Calculated properties

Ni12GdB6 in R-3m, no. 166 / r2SCAN / modulus of rigidity: 107 GPa / Young's modulus: 274 GPa
Ir2CeB in I4_1/amd, no. 141 / r2SCAN / volume per atom: 16.0 Å3/atom
Ti8ON3 in C2/m, no. 12, neutral vacancy on the nitrogen sublattice (VN) / r2SCAN / change in net spin moment caused by a single vacancy: 0.00 μ_B
TlSc3N in Pm-3m, no. 221, (100) slab / r2SCAN+rVV10 / E_surf: 1.61 J/m^2
CuGePSe in R3m, no. 160, (11-20) slab / r2SCAN / electron work function: 4.84 eV
Sn3Sr4O10 in I4/mmm, no. 139 / HSE06 / calculated E_g^dir: 4.10 eV / calculated fundamental gap including spin–orbit effects: 3.62 eV
PdAl7W12O48 in P1 / r2SCAN / volume per atom: 15.3 Å3/atom
LuAl3SiC4 in P3m1 / HSE06 / formation energy: -0.30 eV/atom
HfBr2F2 in P4/mmm, no. 123, (001) slab / HSE06, as a correction to r2SCAN+rVV10 / IP (HSE06): 8.15 eV / HSE06 electron affinity of the most stable surface: 4.33 eV
W2DyNaO8 in P2/c, no. 13 / HSE06 (remark: 4f levels left out) / calculated E_g^dir: 5.14 eV / calculated fundamental gap including spin–orbit effects: 5.01 eV
V5TaC4 in C2/m, no. 12, (11-1) slab / r2SCAN / electron work function: 3.64 eV
Ta4C3N in Pm-3m, no. 221 / r2SCAN / modulus of rigidity: 213 GPa / Young's modulus: 530 GPa